First-principles data

InSnF₃ (space group Cm) by HSE06 -> calculated Eg^dir 3.44 eV, calculated band gap including spin-orbit coupling 2.45 eV, calculated lowest direct energy gap with spin–orbit effects 3.39 eV
NaCaHoBr₆ (space group P3̄1c) by HSE06 (remark: 4f levels left out) -> calculated Eg^dir 5.50 eV